Calculated properties

Crystal & System & Theory & Remark & E$_{t}$ − E$_{V}$ (+1/0, m-ZrO$_{2}$) [eV] \\
\hline
an O vacancy near the interface of monoclinic ZrO2(001) on amorphous SiO2 & 6.2 Å into the amorphous SiO2 from interface 2, at a site bonded to 2 Si & TASK & one site in one model; a metastable level in HSE06; includes a wider rearrangement of the stack; the same calculation in HSE06 missed its lab check & 2.21 \\